Ge2Ga2Te5 (space group P-3m1) | LDA | E_form: -0.15 eV atom⁻¹